Calculated properties

formula	space group	theory	result	measured
AgAu<sub>2</sub>Sn<sub>3</sub>Sb<sub>3</sub>	No. 160	r²SCAN	density 8.97 g cm⁻³; atomization energy per atom 3.03 eV atom⁻¹; Fermi-level density of states 0.448 per eV per atom	-
ScVNi<sub>3</sub>Pt<sub>3</sub>	No. 194	r²SCAN	density 13.08 g cm⁻³; atomization energy per atom 5.52 eV atom⁻¹; Fermi-level density of states 0.65 per eV per atom	-
Tl<sub>3</sub>AsO<sub>4</sub>	No. 147	r²SCAN+rVV10	density 7.81 g cm⁻³; atomization energy per atom 3.89 eV atom⁻¹	-
HoNiB4	Pbam	r²SCAN	density 7.78 g cm⁻³; formation energy ΔE<sub>cp</sub> relative to the most competing phases 48 meV/atom; Fermi-level density of states 0.29 per eV per atom	-
Cs<sub>3</sub>SbTe<sub>3</sub>	No. 160	r²SCAN+rVV10	density 4.66 g cm⁻³; formation energy ΔE<sub>cp</sub> relative to the most competing phases 16 meV/atom; atomization energy per atom 2.77 eV atom⁻¹	-
YbAgPb	No. 187	r²SCAN	density 10.80 g cm⁻³; formation energy ΔE<sub>cp</sub> relative to the most competing phases -36 meV/atom; atomization energy per atom 3.03 eV atom⁻¹; Fermi-level density of states 0.72 per eV per atom	-
Rb<sub>2</sub>K<sub>2</sub>BeAs<sub>2</sub>	No. 166	r²SCAN	density 2.66 g cm⁻³; formation energy ΔE<sub>cp</sub> relative to the most competing phases 7 meV/atom; atomization energy per atom 2.36 eV atom⁻¹	-
CsPdH<sub>4</sub>	No. 63	r²SCAN+rVV10	density 4.16 g cm⁻³; formation energy ΔE<sub>cp</sub> relative to the most competing phases 93 meV/atom; atomization energy per atom 2.57 eV atom⁻¹; Fermi-level density of states 0.05 per eV per atom	-
BaPd<sub>2</sub>AuP	No. 129	r²SCAN	density 9.30 g cm⁻³; formation energy ΔE<sub>cp</sub> relative to the most competing phases 25 meV/atom; atomization energy per atom 4.17 eV atom⁻¹; Fermi-level density of states 0.58 per eV per atom	-
KSrSF	No. 123	optB86b-vdW	density 2.99 g cm⁻³; formation energy ΔE<sub>cp</sub> relative to the most competing phases 151 meV/atom	-
TiSiSe<sub>4</sub>	No. 12	r²SCAN+rVV10	density 4.48 g cm⁻³; formation energy ΔE<sub>cp</sub> relative to the most competing phases 56 meV/atom; atomization energy per atom 4.27 eV atom⁻¹	-
Ga<sub>2</sub>Te<sub>3</sub>	No. 9	r²SCAN	density 5.40 g cm⁻³; formation energy ΔE<sub>cp</sub> relative to the most competing phases -3 meV/atom; atomization energy per atom 2.90 eV atom⁻¹	Ga2Te3 (F-43m): cohesive energy = 3.04 eV per atom (heats of formation); Ga2Te3 (α, F-43m): density = 5.57 g/cm³ (300 K)